Calculated properties

the gas-phase dissociative electron attachment e⁻ + La(tBu)Cl2 → La(tBu)Cl + Cl⁻; CCSD(T)//ωB97X-D3(BJ) (remark: not checked against measurements); reaction threshold energy from thermochemistry at 0 K 1.80 eV
Ge-Ge bond breaking in GeH-Ge by OH⁻ in water, corner site, ten-atom Ge cage with H termination, (111)-face cluster model, 3 further explicit waters, etchant at 1 mol/L, direct path with no adduct; r2SCAN-D4/SMD//B3LYP-D4 (remark: this method missed its lab check; ωB97M-V's barriers for Ge and SiGe are far above those from measured etch rates); effective activation Gibbs energy at 25 °C (maximum rise above the lowest preceding minimum, reactants included) 107.5 kJ mol⁻¹; log10 k (Eyring, per bond, k in s⁻¹, 25 °C, 1 M etchant) -6.0
substitutional B on a threefold-coordinated Ge site with three Ge neighbors near the Al₂O₃/Ge(001) interface, 0.5 Å into the Ge from interface 2, the lower (001) face of Ge against Al2O3; TASK (remark: one site in one model; shallow levels aren't counted); stable charge state q for E_F = E_V (Ge) 0.00 e; stable charge state at the Ge CBM -1 e
the gas-phase ligand exchange Pt(CH3)2(cod) + SiCl4 → Pt(CH3)(cod)Cl + SiCl3CH3, cod: 1,5-cyclooctadiene; ωB97M-V//ωB97X-D3(BJ) (remark: not checked against measurements; part of the path wasn't followed, so the barrier may be higher); Δ‡H at 298 K (singlet PES, referenced to separated reactants) 120.4 kJ mol⁻¹
Br-covered Si(100)-p(2×1) with all dimers doubly occupied (one Br per dimer Si), C atom (in CH3; bonded to 3 H, and to Si of the surface) of reacted GaMe3 (split into C2H6BrGa (with Br from the slab, with no bond to the surface) and CH3 (on Si)), coverage 0.85 per nm²; r2SCAN+rVV10 (remark: other products may be lower); length of the C–H bond 1.09 Å; carbon–silicon bond distance to the surface 1.88 Å; vertical distance above the highest heavy atom of the adsorbate-free surface -0.2 Å
amorphous In-Ga oxide (In:Ga = 1:2), Ga atom (bonded to 4 O; 3.97 Å from the defect) at an O vacancy holding one H (charge +1; as H on metal; the missing O was bonded to 1 In and 2 Ga; nearest metals Ga at 1.7 Å, In at 2.2 Å, Ga at 2.4 Å, In at 3.2 Å and Ga at 3.6 Å); HSE06 on r2SCAN geometries (remark: such values missed their lab check; a learned potential made the glass); C_Q (e²qQ/h) of ⁷¹Ga -19.4 MHz
non-defect Hf-O bond near the interface of a-SiO₂ covered by a-HfO₂, 0.9 Å into the amorphous HfO2 from interface 2, total charge 0, reaction: Hf-O + H2 → Hf-H + H-O; HISS (remark: one path at one site in one model; the bonds that change differ from those named; not checked against measurements); energy change from the isolated neutral site and gaseous H₂ to the initial state 0.49 eV; energy at the top of the minimum-energy path relative to the unreacted neutral site and isolated H₂ 1.91 eV; final-state energy, E_FS, with the bare neutral site and H₂ in the gas phase as the energy zero 1.33 eV
initially clean Al(100) with 6.3 F atoms added per nm², recoil ejection of F from the surface, kick along the outward normal to the F atom, which has 1 F-Al bond to the surface and is outermost, 1.27 nm² cell at 0 K; r2SCAN molecular dynamics (remark: not checked against measurements); estimated asymptotic outward kinetic energy of F for an initial recoil energy of 8.199 eV 0.20 eV; estimated asymptotic outward kinetic energy of F for an initial recoil energy of 10.36 eV 2.66 eV
clean RuAl(110) surface, ordered monolayer of the carboxylic acid C12H24O2 (R-COOH → RCOO* + ½ H2, R = undecyl), 5.32 molecules per nm², 2 per cell; optB88-vdW on rev-vdW-DF2 geometries (remark: not checked against measurements; r2SCAN+rVV10's magnetism here may be an artefact); per-molecule reaction energy ΔE_r (from the uncoated surface and gaseous reactant, ΔE_r < 0 favorable) -2.72 eV
wurtzite GaN (P63mc), Be on Ga's site next to interstitial Be, charge +1, Cs symmetry, local vibrational mode: the 3rd highest of 10; r2SCAN meta-GGA (remark: may lie within the host's longitudinal optical band); modal KE fraction on the defect Be with the larger d_min(Be–N) 0.42; modal KE fraction (N neighbour, 1.59 Å from defect Be) 0.23; modal KE fraction (N neighbour, 1.68 Å from defect Be) 0.10; modal KE fraction on the defect Be with the smaller d_min(Be–N) 0.06; modal KE fraction (N neighbour, 1.79 Å from defect Be) 0.02; angle of the vibration direction to the c-axis for the defect's beryllium atom with the greater distance to its nearest nitrogen neighbor 41 degrees
O out-diffusion at the Al/Rh-terminated RhAl(110) surface, 1.3 O atoms/nm², from its most stable site 2.15 to 4.3 Å deep to that up to 2.15 Å deep; BEEF-vdW + harmonic transition-state theory on rescaled rev-vdW-DF2 geometries and vibrations (remark: not checked against measurements); log10 k (k in s⁻¹) at 200 °C 11.7; log10 k (k in s⁻¹) at 300 °C 12.0; log10 k (k in s⁻¹) at 400 °C 12.2
wurtzite ZnO (P63mc), Ag on Zn's site next to Mg on Zn's site, charge 0, spin 1/2, about C1 symmetry, nucleus: Zn with 4 O at 1.96 to 1.99 Å, 3.06 Å from the atom with the most spin; DD-PBE0 on HSE06 geometries (remark: the isotropic part lacks core polarization); a_iso(⁶⁷Zn) -5.53 MHz; axial hyperfine parameter b(⁶⁷Zn) (where A∥ = a + 2b) 0.69 MHz
clean Ru(0001), surface Ru atom (bonded to 9 Ru, and to 2 C of the adsorbate; 0.1 Å above the adsorbate-free surface's top heavy atom; one of 2 alike) beside intact adsorbed CpH, coverage 0.99 per nm²; PBEsol ΔSCF on r2SCAN+rVV10 geometries (remark: its lab check passed, but had no case like this); BE(Ru 3d5/2) relative to the Fermi edge with single-line experimental calibration 279.74 eV; Ru 3d5/2 relative binding energy (substrate line set to zero) -0.26 eV
gaseous SiBrI, name: bromoiodosilylene; binary-encounter-Bethe (BEB) theory on G0W0 levels//ωB97X-D3(BJ) (remark: this method missed its lab check); maximum total electron ionization cross section σ_max 13.7 Å²
amorphous In-Zn-O with In:Zn = 1:1, Zn atom (neighbours O at 1.92, 1.95 and 1.99 Å; H at 1.62 Å; nearest metal Zn at 2.92 Å; 1.62 Å from the defect) at an O vacancy holding two H (charge 0; as two H on metals; the missing O was bonded to 3 In and 1 Zn; nearest metals Zn at 1.9 Å, In at 2.1 Å, In at 2.2 Å, In at 2.8 Å and In at 3.0 Å); HSE06 on r2SCAN geometries (remark: such values missed their lab check; a learned potential made the glass); ⁶⁷Zn C_Q -21.0 MHz; quadrupolar asymmetry 0.47
interstitial N atom in the vicinity of the SiO₂/Si₃N₄ interface, 1.2 Å into the amorphous SiO2 from interface 1, bonded to 1 N at charge +3, bonded to 3 Si at charge -3; r2SCAN meta-GGA (remark: one site in one model; includes a wider rearrangement of the stack; the defect moves or rebonds away from this site; not converged with the cell's size; its depth differs with its charge; the same calculation in HSE06 missed its lab check); -1/-3 trap level above the valence band edge of amorphous Si₃N₄ 1.97 eV
H-containing O vacancy near the interface of Al₂O₃ on an Ga-terminated GaAs(001) surface, 0.1 Å into the amorphous Al2O3 from interface 1, the upper cation-terminated (001) face of GaAs against Al2O3; HSE06 hybrid DFT (remark: one site in one model; this method missed its lab check); (+1/-1) charge transition level above the VBM of GaAs 1.14 eV
S-doped GaSb (F-43m, 5.5×10²⁰ cm⁻³, 3.12% of Sb sites substituted), periodic array of neutral dopants, at the undoped r2SCAN+rVV10 lattice, no spin-orbit coupling; LAK on r2SCAN geometries (remark: not checked against measurements); free electrons per dopant 1
α-cristobalite SiO₂(101) surface with 4.9 single silanol groups/nm², reaction O-SiH(NMe2)2* + H2O → O-Si(NMe2)2(OH)* + H2 (co-reactant's ligand exchange; following O-H* + SiH(NMe2)3 → O-SiH(NMe2)2* + HNMe2; the grafted Si is bonded to one O of the surface), 1.63 nm² cell; r2SCAN+rVV10; vacuum-referenced highest occupied level of the reacted slab once any volatile product has desorbed -5.38 eV; vacuum-referenced LUMO level of the slab after the step and desorption of any gaseous product -1.00 eV; change in outward dipole moment per cell from the pre-reaction to the post-reaction surface (any gaseous product removed) 0.06 e Å
HfO₂(1̄11) (monoclinic, hydroxylated, terminal OH 2.3/nm², bridging OH 2.3/nm²), those unreacted O-H bonds that were held in place (3 per cell) around the step O-H* + HfCl4 → O-HfCl3* + HCl, 1.3 nm² cell; finite-field PBEsol (remark: not checked against measurements; each bond is taken as a local mode); ΣI_IR of their stretches (before the step, E ∥ surface normal) 62 km/mol
transition state in the aqueous cleavage of the Zr-N bond of Zr(OH)3-NH2 (a cluster model of the oxidised surface of a nitride of Zr) by acid hydrolysis with H3O⁺, 3 further explicit waters, etchant at 1 mol/L, hydrolysis; at this point: Zr-N breaks and H transfer; B3LYP-D4/C-PCM; Zr–N distance to the leaving group 2.982 Å; imag. freq. (abs. value) 184 1/cm
baddeleyite (zirconium dioxide), aluminum–carbon complex (Al_Zr–C_O), charge 0, spin 1/2, on the O site with 3 Zr at a mean 2.09 Å, about C1 symmetry, nucleus: O with 4 Zr at 2.12 to 2.37 Å, 2.84 Å from the atom with the most spin; HSE06 hybrid DFT (remark: this charge is never the stable one); ¹⁷O HFC principal value A_ii (lowest in magnitude) -6.85 MHz; intermediate-magnitude principal value of the ¹⁷O hyperfine tensor -7.05 MHz; principal component of A(¹⁷O) with the largest absolute value -14.6 MHz; core correction A_1c to the ¹⁷O Fermi-contact hyperfine coupling 1.71 MHz
P42/nmc tetragonal Hf₀.₅Zr₀.₅O₂, Mg on 6.25% of cation sites, compensating O vacancies on 3.12% of O sites, clamped to the polar phase's (111) plane at -2% biaxial strain, in its own lowest orientation, one quasi-random Hf15Zr15Mg2O62 cell; DFT-LDA (remark: not checked against measurements; the tetragonal cell is distorted, and is tetragonal only on average); pseudocubic short-axis length 5.017 Å; intermediate-length cell edge in the pseudocubic setting 5.035 Å; longest edge of the pseudocubic cell 5.085 Å
c-boron nitride, carbon–carbon complex (C_B–C_B), charge +1, spin 1/2, about Cs symmetry, nucleus: N with 1 C at 1.42 Å and 2 B at 1.53 Å, 2.09 Å from the atom with the most spin; r2SCAN on HSE06 geometries; atomic spin population (Voronoi partitioning) 0.149 electrons